First-principles data

| Crystal | System | Theory | Remark | E$_{seg}$ vs. substitutional solute in bulk HfO$_{2}$ (E$_{seg}$ < 0: segregation favored) [eV] |
|---|---|---|---|---|
| Si substituting for Hf at the (011) twin boundary in monoclinic HfO2 | substituting for Hf 1.9 Å from the boundary plane, charge 0, one solute atom per 1.13 nm² | r2SCAN | not checked against measurements | -0.46 |